Calculated properties

We ran r2SCAN+D3(BJ)+SOC on a neutral Hf-on-Ge antisite defect (Hf(Ge)) in HfRh6Ge3P (space group P-6m2) (33-atom supercell, referenced to the pure elements) (remark: doubtful: it includes the strain energy of another functional's geometry) and found that its E_f is 0.47 eV.